First-principles data

compound & symmetry & system & method & remark & result \\
\hline
In2Sb2Se3Te3 & P1, #1 & free-standing 2D crystal, 1 layer & TM & - & DOS near EF (about ±0.2 eV) 0.331 states/eV per atom \\
TaMo7N8 & Cm, #8 & N-site P (site 5 of 6), 1 in 16 & PBEsol & - & substitutional energy 2.27 eV \\
hexagonal NbB2 & - & B-site Br, 1 in 16 & PBEsol & - & DOS near EF (about ±0.4 eV) 0.345 states/eV per atom \\
YHSe2 & P21/m, #11 & - & HSE06+D3 & - & mean interlayer spacing ⟨d⟩ 8.489 Å \\
Sr2CN2F2(10-11) & P-3m1, #164 & 9.6 Å film & HISS & - & calculated energy band gap 4.93 eV \\
Co2AuSn4 & R-3m & Cu substituting for Co, 1 in 8 & LDA & doubtful: it includes the strain energy of another functional's geometry & substitutional energy 0.21 eV \\
SiN2 & Pa-3, #205 & Si-site W, 1 in 16 & r²SCAN & - & a-axis length 4.483 Å; average nearest-neighbor distance at the 6-coordinate dopant site 2.039 Å; atomic volume change ΔΩ/Ω0 2.913 % \\
Ta3TiV2C6 & P3m1, #156 & C-site Ge (site 2 of 6), 1 in 24 & r²SCAN & doubtful: the cells may differ in a second way, such as a distortion that only some of them made, so their differences needn't come from the stated change & substitutional energy 4.27 eV \\
Pd2Au8Al & C2/m, #12 & - & HSE06 & - & DOS near EF (about ±0.4 eV) 0.279 states/eV per atom \\
Ti3Cu2Ga & P4/mmm, #123 & Ga-site Al, 1 in 4 & PBEsol & - & substitutional energy 0.23 eV \\
AsTe & Fm-3m, #225 & - & PBEsol & - & DOS near EF (about ±0.4 eV) 0.515 states/eV per atom \\
Ti2TaNbC3 & R3m & (11-20) surface, 6.2 Å film & BLYP & doubtful: it includes the strain energy of another functional's geometry & specific surface energy 2.72 J/m2 \\
MgHg2Zn5S8 & P3m1, #156 & Zn-site Sb (site 4 of 5), 1 in 15 & PBEsol & - & substitutional energy 2.90 eV \\
Y2Sc3In3N8 & Cmm2, #35 & N-site C (next to 1 In, 3 Sc and 2 Y), 1 in 16 & r²SCAN & - & a-axis length 6.647 Å; b-axis lattice constant 9.313 Å; unit-cell edge length c 6.617 Å; average nearest-neighbor distance at the 6-coordinate dopant site 2.356 Å; atomic volume change ΔΩ/Ω0 0.661 % \\
PbSnSSe & P2/m, #10 & Pb-site In (next to 4 S and 2 Se), 1 in 8 & optB88-vdW & doubtful: it includes the strain energy of another functional's geometry & substitutional energy 0.38 eV \\
Co2HfSi2 & I4/mmm, #139 & Hf-site Ti, 1 in 5 & PBEsol+DMFT & - & largest lasting magnetic moment of any d shell in the paramagnetic regime 0.175 μ_B; largest instantaneous d-electron local moment 1.625 μ_B \\